Formula & Symmetry & Method & Density of states within about 0.2 eV of the Fermi level [states/eV per atom] & Spin polarisation near the Fermi level [%] & Largest spin moment on one atom [μB] \\
\hline
MnGaO3 & P63/mmc & r2SCAN & 0.236 & 100 & 3.911 \\